First-principles data

| Formula | Space group | System | Functional | Remark | Result |
|---|---|---|---|---|---|
| chalcopyrite MgGeAs$_{2}$ | - | As$_{Ge}$ center | r²SCAN with HSE06 band edges | - | emission FWHM at 300 K for hole capture in charge state 0 0.23 eV |
| HfAl$_{4}$C$_{4}$ | No. 164 | - | r2SCAN | - | calculated E$_{g}$ 0.00 eV |
| LaTaO4 | Cmc21 | La vacancy | r²SCAN with HSE06 band edges | further charges may be stable; The perfect crystal gains by a distortion that a defect or a carrier set off in the larger supercell, so it is probably unstable at 0 K, and these numbers are for the undistorted form | triple donor level (3+/2+) above E$_{v}$ 0.45 eV; triple donor level (3+/2+) below E$_{c}$ 4.46 eV; transition level (2+/2−) above E$_{v}$ 1.45 eV; transition level (2+/2−) below E$_{c}$ 3.46 eV; triple acceptor level (2−/3−) above E$_{v}$ 1.49 eV; triple acceptor level (2−/3−) below E$_{c}$ 3.43 eV |
| zircon-type ScPO4 | I41/amd | interstitial O | DD-RSH-CAM | - | donor level (+/0) above E$_{v}$ 2.17 eV; donor ionization energy (+/0) 6.70 eV; transition level (0/2−) above E$_{v}$ 5.02 eV; transition level (0/2−) below E$_{c}$ 3.85 eV |
| 4H-SiC | - | O$_{C}$–Be$_{Si}$ | r2SCAN | - | lowest energy found at a separation of 3.61 Å relative to the nearest-neighbor pair (charge state 0) 1.92 eV |
| (Bi$_{x}$Sb$_{1-x}$)$_{2}$Te$_{3}$ (x = 0.6335) | No. 166 | random substitutional alloy | r²SCAN+rVV10 | - | average nearest-neighbor distance d(Bi–Te) 3.15 Å; average nearest-neighbor distance d(Sb–Te) 3.10 Å |
| NiPd$_{2}$Zn$_{3}$(001) surface | No. 123 | Zn termination above Ni | r2SCAN | - | vacuum work function 3.69 eV |
| Sr$_{3}$Al$_{2}$As$_{4}$ | No. 15 | As$_{Al}$ center | r²SCAN+rVV10 with HSE06 band edges | - | double donor level (2+/+) above E$_{v}$ 0.12 eV; double donor level (2+/+) below E$_{c}$ 1.66 eV; donor level (+/0) above E$_{v}$ 0.35 eV; donor ionization energy (+/0) 1.43 eV; acceptor ionization energy (0/−) 1.29 eV; acceptor level (0/−) below E$_{c}$ 0.49 eV |
| BeCdSi$_{2}$P$_{4}$(100) surface | No. 82 | 2 P termination above BeCdSi$_{2}$ | r2SCAN | - | surface formation energy 0.88 J m⁻² |
| Ba$_{2}$YRu$_{0.5}$Ir$_{0.5}$O$_{6}$ | No. 225 | random substitutional alloy | r2SCAN | - | enthalpy of formation -2.69 eV per atom |
| wurtzite AlN | P63mc | B on Al's site next to Hf on Al's site | r2SCAN | - | double donor level (2+/+) above E$_{v}$ -0.28 eV; donor level (+/0) above E$_{v}$ 4.10 eV; acceptor ionization energy (0/−) 4.48 eV |
| M-YTaO4 | C2/c | interstitial O, in the growth that favours it most | r²SCAN with HSE06 band edges | - | formation energy in the +2 charge state with the Fermi level at the valence band maximum 1.24 eV; formation energy in the +1 charge state with the Fermi level at the valence band maximum 1.79 eV; formation energy in the 0 charge state with the Fermi level at the valence band maximum 2.68 eV; formation energy in the -1 charge state with the Fermi level at the valence band maximum 5.61 eV; formation energy in the -2 charge state with the Fermi level at the valence band maximum 8.26 eV |